r2SCAN+SOC gives n-type conduction in Y2Ti2O7 in C2/m (remark: The electrons are so heavy that they may hop rather than move in bands, which the calculation assumes) a thermoelectric power at room temperature and a carrier density of 1e+18 cm⁻³ of -814 μV/K, a thermoelectric power at room temperature and a carrier density of 1e+19 cm⁻³ of -616 μV/K, a thermoelectric power at room temperature and a carrier density of 1e+20 cm⁻³ of -417 μV/K and a thermoelectric power at room temperature and a carrier density of 1e+21 cm⁻³ of -222 μV/K.
r2SCAN+SOC gives free holes in åkermanite (Ca2MgSi2O7) a thermoelectric power at room temperature and a carrier density of 1e+18 cm⁻³ of 761 μV/K, a thermoelectric power at room temperature and a carrier density of 1e+19 cm⁻³ of 563 μV/K, a thermoelectric power at room temperature and a carrier density of 1e+20 cm⁻³ of 367 μV/K and a thermoelectric power at room temperature and a carrier density of 1e+21 cm⁻³ of 185 μV/K.
HSE06+SOC gives free holes in ordered GeTe0.75Se0.25 in R3m a thermoelectric power at room temperature and a carrier density of 1e+18 cm⁻³ of 510 μV/K, a thermoelectric power at room temperature and a carrier density of 1e+19 cm⁻³ of 313 μV/K, a thermoelectric power at room temperature and a carrier density of 1e+20 cm⁻³ of 132 μV/K and a thermoelectric power at room temperature and a carrier density of 1e+21 cm⁻³ of 33 μV/K.
r2SCAN+SOC gives free holes in delafossite CuRhO2 in R-3m (remark: The undoped crystal's own electrons and holes change the coefficient by 10 μV/K or more up to 10¹⁹ per cm³ at 900 K, and the second set's often at heavier doping and lower temperature too. Those values, of which some even have their sign reversed, hang on the gap, and on giving electrons and holes the same relaxation time. r2SCAN usually makes a gap too narrow. HSE06 gives these bands a gap of 2.26 eV) a thermoelectric power at room temperature and a carrier density of 1e+18 cm⁻³ of 741 μV/K, a thermoelectric power at room temperature and a carrier density of 1e+19 cm⁻³ of 543 μV/K, a thermoelectric power at room temperature and a carrier density of 1e+20 cm⁻³ of 344 μV/K and a thermoelectric power at room temperature and a carrier density of 1e+21 cm⁻³ of 150 μV/K.